Calculated properties

Cu3Al in P3m1, (11-20) surface, 4.0 Å film / HISS / computed band gap E_g 0.00 eV
CaY4Pt5, (101) film, about 10 Å thick ({510} on the underlying cubic axes) / HSE06 / computed band gap E_g 0.00 eV